First-principles data

| Compound | Symmetry | Case | Theory | Remark | Result |
|---|---|---|---|---|---|
| bond-breaking step IrF6* → IrF5* + F* on fluorine-precovered iridium (111), 9.7 F nm⁻² | - | 1.03 nm² cell | rev-vdW-DF2 | - | Ir-F distance in the transition state (breaking bond) 2.66 Å; magnitude of the transition state's imaginary frequency (rigid slab) 81 cm-1; net Bader charge on the adsorbate in the transition state -1.04 e; zero-point correction to the forward barrier -0.02 eV |
| oxygen vacancy (V_O) close to the interface between amorphous HfO2 and amorphous In3GaZn2O8 | - | 5.5 Å into the amorphous In3GaZn2O8 from interface 2, at a site bonded to 1 Ga + 1 In + 1 Zn | TASK | one site in one model; a metastable level in HSE06; the glass itself may hold the carrier; a nearby site is lower; a lower state of another sort isn't counted; not converged with the cell's size; a lower structure may be missing; the same calculation in HSE06 missed its lab check | transition level above valence band of amorphous In3GaZn2O8 (+2/+1) 2.04 eV |
| amorphous In-Ga-Zn-O (In:Ga:Zn = 1:1:4) | - | Zn atom (bonded to 5 O; 3.76 Å from the defect) at an O vacancy holding one H (charge +1; as H on metal; the missing O was bonded to 2 Ga and 1 Zn; nearest metals Zn at 1.9 Å, Ga at 1.9 Å, Ga at 1.9 Å, Ga at 3.2 Å and Ga at 3.4 Å) | LAK on r2SCAN geometries | such values missed their lab check; a learned potential made the glass | quadrupole coupling C_Q of ⁶⁷Zn 15.2 MHz |
| overlayer of NO on Si-terminated Mo3Si(110) | - | 1.35 nm² cell | rev-vdW-DF2 | - | work function (8.9 per nm²) 5.69 eV; mean Bader charge per adsorbate (8.9 per nm²) -0.83 e |
| reaction Ru(EtCp)(dmpd)* + H* → Ru(dmpd)* + EtCpH* on Ru(0001) | - | EtCpH: 1-ethylcyclopentadiene, dmpd: 2,4-dimethylpentadienyl | harmonic transition-state theory on r2SCAN+rVV10//rev-vdW-DF2 | the same calculation in rev-vdW-DF2 missed its lab check on barriers; the path may rise further; only an estimate, as no saddle converged | log10 of the backward rate constant in s⁻¹ (300 °C, per site at unit coverages) -11.7 |
| the gas-phase dissociative electron attachment e⁻ + TiMe3 → TiMe2⁻ + CH3 | - | - | PBE0-D3(BJ)//ωB97X-D3(BJ) | not checked against measurements | thermochemical threshold energy at 0 K 2.21 eV |
| In cluster with 6 atoms on H-covered Si(111), at one H per top Si atom | - | lowest flat-lying form | r2SCAN+rVV10 | the flat form may be barely stable, or a saddle | shortest In-In distance within the cluster 2.95 Å; shortest distance to a surface H atom 2.22 Å; net Bader charge on the cluster 0.61 e; net Hirshfeld spin moment on the cluster 0.0 μB; adhesion energy against the free cluster frozen in this shape (positive if bound) 1.25 eV |
| In3AlAs4 | P-43m | Ge on In's site, an ordered alloy | DD-RSH-CAM + a hydrogenic model with r2SCAN's band mass | spin-orbit coupling matters here, and is left out; this method missed its lab check | transition level above valence band (+1/0) 1.15 eV; transition level below conduction band (+1/0) 0.00 eV |
| ordered Hf0.5Zr0.5O2 | Pc, monoclinic | F substituting for O next to a Zr-site vacancy, polar orthorhombic phase, Hf and Zr in alternate (001) planes, charge -3, on the O site with 2 Zr at 2.04 to 2.16 Å and 1 Hf at 2.13 Å, atom: Hf with 6 O at 2.02 to 2.26 Å and 1 F at 2.11 Å, 2.1 Å from the defect | HSE06 ΔSCF on r2SCAN geometries | such values missed their lab check, which had only other elements; the frozen core may make Hf's shifts 10 to 20% too large | core-level Hf 4f binding-energy shift (relative to the perfect crystal) -0.13 eV |
| wurtzite-structure GaN with 8.33% of its cation sites occupied by In | - | stress-free, one quasi-random Ga44In4N48 cell, lowest unconstrained path found for polarization reversal in 48 formula units | DFT (LDA) | not checked against measurements | switching barrier 119.6 meV per formula unit |
| one Ir atom on a free-standing 1H-WSe2 monolayer with a top-bottom Se vacancy pair at the closest possible separation | - | where it lands, in a periodic sheet of 79 atoms | r2SCAN+rVV10 | - | highest filled level relative to the vacuum (on the atom's side) -4.98 eV; lowest empty level relative to the vacuum (on the atom's side) -4.37 eV |
| gaseous RuF(OH)⁺ | - | quartet, cation of: fluoro(hydroxo)ruthenium | ωB97X-D3(BJ) | a ground state's spin is unsure | Ru-F distance 1.788 Å; Ru-O distance 1.776 Å; F-Ru-O angle 125 degrees |
| surface reaction CH2CC* + O* ⟶ CHCC* + OH* on the Mo(111) slab | - | - | optB88-vdW//rev-vdW-DF2 | not checked against measurements | reaction energy (each species adsorbed separately) 0.63 eV |
| amorphous HfO2 | - | one Ne atom, at one cell's lowest site, centred 2.29 Å from the nearest atom of the undisturbed glass, closest contact Ne to O 2.43 Å, at rest | r2SCAN+rVV10 | a learned potential made the glass | Bader charge of Ne -0.05 e; largest displacement of an atom of the glass 0.16 Å; strain energy of the glass 0.09 eV |
| α-cristobalite SiO2(101) surface with 4.9 NH2/nm² | - | band of the antisymmetric C-H stretch of CH3 bonded to C (5 modes per cell) at the reacting site after the step N-H* + Hf(NEtMe)4 → N-Hf(NEtMe)3* + HNEtMe, 1.6 nm² cell | rev-vdW-DF2 | not checked against measurements; one of several forms of this termination; the product may have lower forms | infrared intensity (per cell, field normal to the surface) 29 km/mol |
| amorphous InGaZnO4 (cooled at 270 K/ps) | - | H atom (neighbours Zn at 1.59 Å (which has 3 O), In at 2.08 Å (5 O); nearest O at 2.71 and 2.75 Å) at an O vacancy holding two H (charge 0; as two H on metals; the missing O was bonded to 2 In and 2 Zn; nearest metals Zn at 1.8 Å, Zn at 2.0 Å, In at 2.2 Å, Ga at 3.4 Å and Ga at 3.5 Å) | LAK on r2SCAN geometries | such values missed their lab check, which had only other elements; a learned potential made the glass; includes a lasting rearrangement of the glass | quadrupole coupling C_Q of ²H 0.065 MHz; field-gradient asymmetry η 0.23 |
| oxygen vacancy with incorporated sulfur near the interface between amorphous Al2O3 and the amorphous InGaZn4O7 beneath it | - | 0.1 Å into the amorphous Al2O3 from interface 1 | hybrid DFT (HSE06) | one site in one model | net spin moment (charge state 0) 0.00 μB; length of the S atom's shortest bond, to Zn (charge state 0) 2.258 Å; intrinsic atomic orbital (IAO) charge of the S atom (charge state 0) -0.68 e |
| clean (10-10)-oriented AlN surface | - | surface Al atom (bonded to 3 N, and to F of the adsorbate; 0.1 Å above the adsorbate-free surface's top heavy atom) beside reacted HF (split into F (on Al) and H (on N)), coverage 1.08 per nm² | PBEsol ΔSCF on r2SCAN+rVV10 geometries | its lab check passed, but had no case like this; other products may be lower | core-level Al 2p3/2 binding-energy shift (relative to the substrate's own line) 0.61 eV |
| ReBr → Re + Br (gas phase) | - | - | CCSD(T)//ωB97X-D3(BJ) | not checked against measurements; includes a large, rough spin-orbit shift; a ground state's spin is unsure | bond dissociation energy at 0 K 2.51 eV |
| a 6-atom Rh cluster on bare GaN(10-10) | - | unreacted with the surface | DFT-PBEsol | the same calculation in r2SCAN+rVV10 missed its lab check; a larger cell may hold a lower, longer shape; the flat form isn't level | energy of the heaped or upright form less the flat-lying form 0.26 eV |
| sinoite (disilicon dinitride oxide) | - | C substituting for N, charge 0, C1 symmetry, atom: the defect's C, with 3 Si as neighbours | HSE06 at r2SCAN's lattice | - | single-atom (Einstein) wavenumber (stiffest axis, with all other atoms held) 930 cm-1 |
| amorphous In-Ga-Zn-O (In:Ga:Zn = 2:1:1) | - | O atom (bonded to 2 In and 1 Ga at 1.82 to 2.13 Å), defect-free, quenched sample 5 | LAK on r2SCAN geometries | such values missed their lab check; a learned potential made the glass | quadrupole coupling C_Q of ¹⁷O 4.56 MHz |
| gas-phase reaction HCOOH → CO2 + H2 | - | - | ωB97M-V//PBE0-D3(BJ) | not checked against measurements | reaction enthalpy at 298 K -9.1 kJ/mol |
| gas-phase dissociative electron attachment e⁻ + Nb(NtBu)H3 → NbH3⁻ + NtBu | - | - | CCSD(T)//ωB97X-D3(BJ) | not checked against measurements; some of this molecule's thresholds have a large triples correction | thermochemical threshold energy at 0 K 4.95 eV |